DFT results

gas-phase dissociative electron attachment e⁻ + ZnCpMe → ZnCp⁻ + CH3
functional: B2GP-PLYP-D3(BJ)//ωB97X-D3(BJ)
remark: not checked against measurements
thermochemical threshold energy at 0 K: 1.10 eV

gas-phase dissociative ionization e⁻ + hmds → (CH3)3SiN + SiMe3⁺ + 2 e⁻, parent molecule: bis(trimethylsilyl)aminyl radical
functional: PBE0-D3(BJ)//ωB97X-D3(BJ)
remark: not checked against measurements
thermochemical threshold energy at 0 K: 10.50 eV

I-atom loss on electron ionization of gaseous CF₂ICF₂I (products: CF₂ICF₂⁺ + I + 2 e⁻), parent molecule: tetrafluoro-1,2-diiodoethane
functional: ωB97M-V//ωB97X-D3(BJ)
thermochemical threshold energy at 0 K: 10.58 eV

the gas-phase dissociative ionization e⁻ + 4-MeOC6H4NH2 → C7H7O (SMILES COc1cc[c]cc1) + NH2⁺ + 2 e⁻, parent molecule: 4-methoxyaniline
functional: ωB97M-V//ωB97X-D3(BJ)
thermochemical threshold energy at 0 K: 15.58 eV

CO⁺ + Co(SiH₃) + 2e⁻ fragmentation channel of gas-phase Co(SiH₃)(CO) under electron impact
functional: ωB97M-V//ωB97X-D3(BJ)
remark: not checked against measurements
thermochemical threshold energy at 0 K: 15.34 eV

dissociative attachment process e + SOCl → Cl⁻ + SO in the gas phase
functional: ωB97M-V//ωB97X-D3(BJ)
remark: not checked against measurements
thermochemical threshold energy at 0 K: -1.21 eV

the gas-phase ion-pair formation e⁻ + AlMe(OH)2 → Al(OH)2⁺ + CH3⁻ + e⁻
functional: PBE0-D3(BJ)//ωB97X-D3(BJ)
remark: not checked against measurements; a structure keeps a stray imaginary mode
thermochemical threshold energy at 0 K: 10.91 eV

ion-pair production of [CH]⁺ and [CH]⁻ from C₂H₂ by electron impact in the gas phase, parent molecule: acetylene
functional: ωB97M-V//ωB97X-D3(BJ)
remark: not checked against measurements
thermochemical threshold energy at 0 K: 19.24 eV

gas-phase dissociative ionization e⁻ + PCl2(OiPr) → PCl(OiPr)⁺ + Cl + 2 e⁻
functional: CCSD(T)//ωB97X-D3(BJ)
remark: not checked against measurements
thermochemical threshold energy at 0 K: 10.75 eV

gas-phase dissociative ionization e⁻ + tBuCOOH → (CH3)3CCO2 + H⁺ + 2 e⁻, parent molecule: pivalic acid
functional: ωB97M-V//ωB97X-D3(BJ)
thermochemical threshold energy at 0 K: 18.11 eV

gas-phase dissociative ionization e⁻ + GaMe2(NiPr2) → GaMe(NiPr2)⁺ + CH3 + 2 e⁻
functional: B2GP-PLYP-D3(BJ)//ωB97X-D3(BJ)
remark: not checked against measurements
thermochemical threshold energy at 0 K: 8.64 eV

Cl-atom loss on electron ionization of gaseous CFClI (products: CFI⁺ + Cl + 2 e⁻)
functional: CCSD(T)//ωB97X-D3(BJ)
remark: not checked against measurements
thermochemical threshold energy at 0 K: 11.93 eV

gas-phase dissociative ionization e⁻ + ReO(OMe) → ReO⁺ + OCH3 + 2 e⁻
functional: ωB97M-V//ωB97X-D3(BJ)
remark: not checked against measurements; a ground state's spin is unsure
thermochemical threshold energy at 0 K: 13.23 eV

OH⁻ formation from gaseous MoCl₅(OH) by electron-induced ion-pair dissociation, leaving MoCl₅⁺
functional: r2SCAN-D4//ωB97X-D3(BJ)
remark: not checked against measurements
thermochemical threshold energy at 0 K: 9.49 eV

I⁻ + GeF⁺ ion-pair channel of gas-phase GeFI under electron impact
functional: PBE0-D3(BJ)//ωB97X-D3(BJ)
remark: not checked against measurements
thermochemical threshold energy at 0 K: 7.54 eV

the gas-phase dissociative electron attachment e⁻ + Ni(CO)3(py) → Ni(CO)3⁻ + pyridine, py: pyridine
functional: ωB97M-V//ωB97X-D3(BJ)
remark: not checked against measurements; the double hybrid and the other functionals disagree
thermochemical threshold energy at 0 K: -0.24 eV